Simulation summary

r2SCAN meta-GGA run on 1L SnSiSeTe (SnS-type, top Si/Te, bottom Sn/Se), high-symmetry nonpolar form, relaxed lattice (remark: not checked against measurements; the gap closes away from the polar form, so it's sensitive to the k-mesh) finished: energy relative to the polar form = 90.24 meV per 4-atom cell